Computed values

crystal & space group & theory & ΔEf [eV per atom] \\
\hline
Na2HgTe2 & I4/mmm & r2SCAN meta-GGA & -0.71 \\